First-principles data

With r2SCAN+rVV10 on rescaled r2SCAN geometries, we obtain for the V_Mo–N complex in molybdenum monophosphide (MoP) (P-6m2) (N adjacent to 3 P and 1 Mo) (remark: not checked against measurements) an interstitial N–vacancy binding energy without zero-point correction (positive = attractive) of 0.99 eV and a vacancy trap binding energy for the nitrogen interstitial (attraction positive, r2SCAN ZPVE included) of 1.02 eV.